Simulation summary

With r2SCAN, we obtain for an O atom (bonded to 3 In; 3.73 Å from the defect) at interstitial H (charge -1; as a hydroxyl; nearest metals In at 2.5 Å, In at 2.6 Å, In at 2.6 Å, In at 2.8 Å and In at 2.9 Å) in amorphous indium zinc oxide with an atomic In:Zn ratio of 5:1 (remark: such values missed their lab check; a learned potential made the glass; it may ionize in a larger cell; metals trap two of the electrons, and in HSE06 such forms are almost never as stable as charge +1) a nuclear quadrupole coupling constant C_Q of ¹⁷O of 4.24 MHz and a quadrupole asymmetry parameter η of 0.67.
Calculations on an O atom (bonded to 3 In and 1 Ga at 1.89 to 2.49 Å) in amorphous indium gallium oxide with an atomic In:Ga ratio of 2:1 (defect-free, melt-quenched sample 7) with LAK on r2SCAN geometries (remark: such values missed their lab check; a learned potential made the glass) yield a nuclear quadrupole coupling constant C_Q of ¹⁷O of -4.04 MHz.
Calculations on an O atom (neighbours Ga at 1.86 Å (which has 5 O), Zn at 1.97 Å (4 O), Zn at 1.99 Å (4 O), Zn at 2.28 Å (3 O); 2.77 Å from the defect) at interstitial H (charge -1; as H on metal; nearest metals Zn at 1.6 Å, Ga at 2.9 Å, Zn at 3.0 Å, Zn at 3.2 Å and Ga at 3.4 Å) in amorphous gallium zinc oxide with an atomic Ga:Zn ratio of 1:2 with r2SCAN (remark: such values missed their lab check; a learned potential made the glass; usually not the lowest form at this charge) yield a nuclear quadrupole coupling constant C_Q of ¹⁷O of -3.76 MHz and a quadrupole asymmetry parameter η of 0.11.
With HSE06 on r2SCAN geometries, we obtain for an O atom (bonded to 1 Ga and 3 Zn; 2.81 Å from the defect) at an O vacancy with one H 2.9 Å away (charge -1; as H on metal; the missing O was bonded to 1 Ga and 3 Zn; the metals nearest to the vacant site are Zn at 1.7 Å, Ga at 1.7 Å, Zn at 1.7 Å, Zn at 2.6 Å and Zn at 2.9 Å) in amorphous In-Ga-Zn oxide (In:Ga:Zn = 1:3:6) (remark: such values missed their lab check; a learned potential made the glass; metals trap two of the electrons, and in HSE06 such forms are almost never as stable as charge +1) a nuclear quadrupole coupling constant C_Q of ¹⁷O of 2.44 MHz.
Calculations on an O atom (bonded to 4 Zn at 1.92 to 2.02 Å) in amorphous indium zinc oxide with an atomic In:Zn ratio of 1:3 (defect-free, melt-quenched sample 6) with LAK on r2SCAN geometries (remark: such values missed their lab check; a learned potential made the glass; the sign means little, as η is near 1) yield a nuclear quadrupole coupling constant C_Q of ¹⁷O of -2.60 MHz.
With LAK on r2SCAN geometries, we obtain for an O atom (bonded to 4 Ga; 3.44 Å from the defect) at interstitial H (charge -1; as a hydroxyl; nearest metals Ga at 2.4 Å, Ga at 2.5 Å, Ga at 2.5 Å, Ga at 2.7 Å and Ga at 2.8 Å) in amorphous In-Ga oxide (In:Ga = 1:5) (remark: such values missed their lab check; a learned potential made the glass; metals trap two of the electrons, and in HSE06 such forms are almost never as stable as charge +1) a nuclear quadrupole coupling constant C_Q of ¹⁷O of -2.67 MHz.
With LAK on r2SCAN geometries, we obtain for an O atom (bonded to 3 Ga; 2.63 Å from the defect) at an O vacancy holding one H (charge -1; as H on metal; the missing O was bonded to 2 Ga and 2 Zn; nearest metals Ga at 1.8 Å, Zn at 2.1 Å, Zn at 2.1 Å, Ga at 2.4 Å and Ga at 3.3 Å) in amorphous Ga-Zn oxide (Ga:Zn = 2:1) (remark: such values missed their lab check; a learned potential made the glass; metals trap two of the electrons; includes a lasting rearrangement of the glass) a nuclear quadrupole coupling constant C_Q of ¹⁷O of 5.77 MHz.
With r2SCAN, we obtain for an O atom (bonded to 3 Ga; 2.89 Å from the defect) at interstitial H (charge +1; as a hydroxyl; nearest metals Ga at 2.4 Å, Zn at 2.6 Å, Ga at 2.7 Å, Ga at 2.9 Å and Zn at 3.0 Å) in amorphous In-Ga-Zn oxide (In:Ga:Zn = 1:3:2) (remark: such values missed their lab check; a learned potential made the glass) a nuclear quadrupole coupling constant C_Q of ¹⁷O of 5.97 MHz and a quadrupole asymmetry parameter η of 0.10.
Calculations on an O atom (bonded to 1 In and 2 Ga; 3.29 Å from the defect) at interstitial H (charge +1; as a hydroxyl; nearest metals Ga at 2.3 Å, Ga at 2.6 Å, In at 2.6 Å, In at 3.0 Å and Ga at 3.0 Å) in amorphous 2:3:1 indium-gallium-zinc oxide with r2SCAN (remark: such values missed their lab check; a learned potential made the glass) yield a nuclear quadrupole coupling constant C_Q of ¹⁷O of 5.48 MHz and a quadrupole asymmetry parameter η of 0.28.
Calculations on an O atom (of a hydroxyl; neighbours Zn at 1.94 Å (which has 4 O), In at 2.06 Å (5 O); H at 0.987 Å; 0.99 Å from the defect) at interstitial H (charge +1; as a hydroxyl; nearest metals Zn at 2.5 Å, In at 2.7 Å, Zn at 2.7 Å, In at 2.8 Å and In at 3.5 Å) in amorphous In-Ga-Zn oxide (In:Ga:Zn = 2:1:2) with LAK on r2SCAN geometries (remark: such values missed their lab check; a learned potential made the glass; includes a lasting rearrangement of the glass) yield a nuclear quadrupole coupling constant C_Q of ¹⁷O of 6.53 MHz and a quadrupole asymmetry parameter η of 0.73.
Calculations on an O atom (bonded to 1 Ga and 2 Zn; to 1 Ga and 3 Zn without the defect; 3.01 Å from the defect) at an O vacancy (charge +2; the missing O was bonded to 2 Ga and 1 Zn; nearest metals Zn at 2.3 Å, Ga at 2.9 Å, Ga at 2.9 Å, Zn at 3.0 Å and Zn at 3.2 Å) in amorphous gallium zinc oxide with an atomic Ga:Zn ratio of 1:5 with HSE06 on r2SCAN geometries (remark: such values missed their lab check; a learned potential made the glass; includes a lasting rearrangement of the glass) yield a nuclear quadrupole coupling constant C_Q of ¹⁷O of 4.32 MHz.
Calculations on an O atom (bonded to 1 In, 1 Ga and 1 Zn; 3.17 Å from the defect) at an O vacancy with one H 2.9 Å away (charge -1; as H on metal; the missing O was bonded to 3 In; the metals nearest to the vacant site are In at 1.9 Å, In at 1.9 Å, In at 2.0 Å, Zn at 2.9 Å and Ga at 3.5 Å) in amorphous InGaZnO4 quenched at 3 K/ps with LAK on r2SCAN geometries (remark: such values missed their lab check; a learned potential made the glass; metals trap two of the electrons, and in HSE06 such forms are almost never as stable as charge +1; includes a lasting rearrangement of the glass) yield a nuclear quadrupole coupling constant C_Q of ¹⁷O of 3.70 MHz.
With r2SCAN, we obtain for an O atom (bonded to 2 In and 2 Zn; 2.73 Å from the defect) at interstitial H (charge -1; as H on metal; nearest metals Zn at 1.9 Å, In at 1.9 Å, Zn at 2.1 Å, Zn at 2.2 Å and In at 3.4 Å) in amorphous 2:1:3 indium-gallium-zinc oxide (remark: such values missed their lab check; a learned potential made the glass; usually not the lowest form at this charge; includes a lasting rearrangement of the glass) a nuclear quadrupole coupling constant C_Q of ¹⁷O of -2.81 MHz and a quadrupole asymmetry parameter η of 0.89.
With r2SCAN, we obtain for an O atom (bonded to 2 In and 2 Zn; 2.32 Å from the defect) at interstitial H (charge -1; as a hydroxyl; nearest metals Zn at 2.3 Å, Zn at 2.3 Å, Zn at 2.6 Å, In at 2.6 Å and In at 2.6 Å) in amorphous In-Zn oxide (In:Zn = 1:5) (remark: such values missed their lab check; a learned potential made the glass; metals trap two of the electrons, and in HSE06 such forms are almost never as stable as charge +1) a nuclear quadrupole coupling constant C_Q of ¹⁷O of 2.23 MHz and a quadrupole asymmetry parameter η of 0.64.
With r2SCAN, we obtain for an O atom (bonded to 2 In and 1 Ga; 2.72 Å from the defect) at an O vacancy with one H 2.8 Å away (charge -1; as H on metal; the missing O was bonded to 3 In and 1 Ga; the metals nearest to the vacant site are Ga at 1.4 Å, In at 2.0 Å, In at 2.5 Å, In at 3.6 Å and Ga at 3.9 Å) in amorphous 3:1:1 indium-gallium-zinc oxide (remark: such values missed their lab check; a learned potential made the glass; metals trap two of the electrons, and in HSE06 such forms are almost never as stable as charge +1) a nuclear quadrupole coupling constant C_Q of ¹⁷O of 3.78 MHz and a quadrupole asymmetry parameter η of 0.37.
With LAK on r2SCAN geometries, we obtain for an O atom (bonded to 4 In at 2.08 to 2.44 Å) in amorphous indium zinc oxide with an atomic In:Zn ratio of 1:1 (defect-free, melt-quenched sample 7) (remark: such values missed their lab check; a learned potential made the glass) a nuclear quadrupole coupling constant C_Q of ¹⁷O of -1.98 MHz.
Calculations on an O atom (bonded to 1 In and 2 Ga at 1.81 to 2.19 Å) in amorphous indium gallium oxide with an atomic In:Ga ratio of 1:2 (defect-free, melt-quenched sample 8) with LAK on r2SCAN geometries (remark: such values missed their lab check; a learned potential made the glass) yield a nuclear quadrupole coupling constant C_Q of ¹⁷O of 5.31 MHz.
With HSE06 on r2SCAN geometries, we obtain for an O atom (bonded to 1 In, 1 Ga and 1 Zn; 2.80 Å from the defect) at interstitial H (charge -1; as H on metal; nearest metals In at 1.8 Å, In at 1.9 Å, Zn at 2.8 Å, Ga at 2.9 Å and Zn at 3.2 Å) in amorphous 5:1:3 indium-gallium-zinc oxide (remark: such values missed their lab check; a learned potential made the glass; usually not the lowest form at this charge) a nuclear quadrupole coupling constant C_Q of ¹⁷O of 4.31 MHz.
With HSE06 on r2SCAN geometries, we obtain for an O atom (bonded to 1 In and 2 Ga; 3.81 Å from the defect) at an O vacancy (charge +2; the missing O was bonded to 3 In and 1 Ga; nearest metals In at 2.0 Å, In at 2.1 Å, Ga at 2.3 Å, In at 2.5 Å and Ga at 3.3 Å) in amorphous indium gallium oxide with an atomic In:Ga ratio of 1:1 (remark: such values missed their lab check; a learned potential made the glass) a nuclear quadrupole coupling constant C_Q of ¹⁷O of 4.73 MHz.
Calculations on an O atom (bonded to 1 In, 1 Ga and 2 Zn; 2.72 Å from the defect) at interstitial H (charge -1; as H on metal; nearest metals Zn at 1.7 Å, In at 1.9 Å, Zn at 2.2 Å, Zn at 3.3 Å and Zn at 3.3 Å) in amorphous 5:1:6 indium-gallium-zinc oxide with HSE06 on r2SCAN geometries (remark: such values missed their lab check; a learned potential made the glass; usually not the lowest form at this charge) yield a nuclear quadrupole coupling constant C_Q of ¹⁷O of 3.50 MHz.
With HSE06 on r2SCAN geometries, we obtain for an O atom (bonded to 1 In and 2 Ga; 2.46 Å from the defect) at interstitial H (charge -1; as H on metal; nearest metals Zn at 1.6 Å, Ga at 1.8 Å, Zn at 2.9 Å, Ga at 3.0 Å and Ga at 3.3 Å) in amorphous 1:1:2 indium-gallium-zinc oxide (remark: such values missed their lab check; a learned potential made the glass; usually not the lowest form at this charge; includes a lasting rearrangement of the glass) a nuclear quadrupole coupling constant C_Q of ¹⁷O of 6.69 MHz.
Calculations on an O atom (neighbours Ga at 1.89 Å (which has 4 O), Ga at 1.91 Å (4 O), Ga at 2.01 Å (5 O); 1.68 Å from the defect) at an O vacancy (charge +2; the missing O was bonded to 3 Ga; nearest metals Ga at 1.6 Å, Ga at 2.0 Å, Ga at 2.1 Å, Ga at 3.6 Å and Ga at 3.6 Å) in a-Ga2O3 with r2SCAN (remark: such values missed their lab check; a learned potential made the glass; includes a lasting rearrangement of the glass) yield a nuclear quadrupole coupling constant C_Q of ¹⁷O of 6.46 MHz and a quadrupole asymmetry parameter η of 0.35.
With LAK on r2SCAN geometries, we obtain for an O atom (bonded to 1 In and 2 Ga; 3.60 Å from the defect) at interstitial H (charge +1; as a hydroxyl; nearest metals Zn at 2.4 Å, Ga at 2.6 Å, In at 2.7 Å, Ga at 2.9 Å and Ga at 3.3 Å) in amorphous 1:4:1 indium-gallium-zinc oxide (remark: such values missed their lab check; a learned potential made the glass) a nuclear quadrupole coupling constant C_Q of ¹⁷O of 5.68 MHz.
With r2SCAN, we obtain for an O atom (of a hydroxyl; neighbours In at 2.17 Å (which has 6 O), In at 2.18 Å (6 O), Zn at 2.19 Å (4 O); H at 0.970 Å; 0.97 Å from the defect) at an O vacancy holding two H (charge +2; as one H on metal and a hydroxyl; the missing O was bonded to 1 In and 3 Zn; nearest metals Zn at 1.7 Å, In at 1.9 Å, Zn at 2.2 Å, Zn at 2.7 Å and In at 3.3 Å) in amorphous In-Zn oxide (In:Zn = 1:2) (remark: such values missed their lab check; a learned potential made the glass) a nuclear quadrupole coupling constant C_Q of ¹⁷O of -5.83 MHz and a quadrupole asymmetry parameter η of 0.41.
Calculations on an O atom (bonded to 2 In and 2 Zn; 3.42 Å from the defect) at an O vacancy holding one H (charge -1; as H on metal; the missing O was bonded to 1 In, 1 Ga and 2 Zn; nearest metals Ga at 2.0 Å, Zn at 2.1 Å, Zn at 2.1 Å, In at 2.5 Å and Ga at 3.3 Å) in amorphous 3:1:2 indium-gallium-zinc oxide with r2SCAN (remark: such values missed their lab check; a learned potential made the glass; it may ionize in a larger cell; metals trap two of the electrons, and in HSE06 such forms are almost never as stable as charge +1; the sign means little, as η is near 1) yield a nuclear quadrupole coupling constant C_Q of ¹⁷O of -1.55 MHz and a quadrupole asymmetry parameter η of 0.98.
Calculations on an O atom (bonded to 2 Ga and 1 Zn; 2.88 Å from the defect) at an O vacancy with one H 2.2 Å away (charge -1; as H on metal; the missing O was bonded to 2 Ga and 1 Zn; the metals nearest to the vacant site are Ga at 1.6 Å, Ga at 1.7 Å, Zn at 2.4 Å, Ga at 3.0 Å and Ga at 3.1 Å) in amorphous gallium zinc oxide with an atomic Ga:Zn ratio of 5:1 with HSE06 on r2SCAN geometries (remark: such values missed their lab check; a learned potential made the glass; metals trap two of the electrons) yield a nuclear quadrupole coupling constant C_Q of ¹⁷O of 6.04 MHz.
Calculations on an O atom (bonded to 2 In and 1 Ga at 1.88 to 2.28 Å) in amorphous 3:2:1 indium-gallium-zinc oxide (defect-free, melt-quenched sample 5) with LAK on r2SCAN geometries (remark: such values missed their lab check; a learned potential made the glass) yield a nuclear quadrupole coupling constant C_Q of ¹⁷O of 4.89 MHz.
With LAK on r2SCAN geometries, we obtain for an O atom (bonded to 3 In and 1 Zn at 1.89 to 2.53 Å) in amorphous indium zinc oxide with an atomic In:Zn ratio of 2:1 (defect-free, melt-quenched sample 7) (remark: such values missed their lab check; a learned potential made the glass) a nuclear quadrupole coupling constant C_Q of ¹⁷O of -1.85 MHz.
Calculations on an O atom (bonded to 2 In and 1 Ga; 3.73 Å from the defect) at interstitial H (charge +1; as a hydroxyl; nearest metals In at 2.7 Å, In at 2.7 Å, In at 2.8 Å, In at 2.9 Å and In at 3.0 Å) in amorphous indium gallium oxide with an atomic In:Ga ratio of 3:1 with LAK on r2SCAN geometries (remark: such values missed their lab check; a learned potential made the glass; includes a lasting rearrangement of the glass) yield a nuclear quadrupole coupling constant C_Q of ¹⁷O of 4.84 MHz.
Calculations on an O atom (bonded to 3 Ga; 3.28 Å from the defect) at an O vacancy (charge 0; the missing O was bonded to 1 Ga and 2 Zn; nearest metals Zn at 1.4 Å, Ga at 1.7 Å, Zn at 1.9 Å, Ga at 3.1 Å and Ga at 3.4 Å) in amorphous gallium zinc oxide with an atomic Ga:Zn ratio of 1:1 with LAK on r2SCAN geometries (remark: such values missed their lab check; a learned potential made the glass) yield a nuclear quadrupole coupling constant C_Q of ¹⁷O of 5.37 MHz.
With r2SCAN with semicore states, we obtain for an O atom (bonded to 3 Ga at 1.89 to 1.92 Å) in amorphous 1:2:1 indium-gallium-zinc oxide (defect-free, melt-quenched sample 5) (remark: such values missed their lab check; a learned potential made the glass) a nuclear quadrupole coupling constant C_Q of ¹⁷O of 5.80 MHz.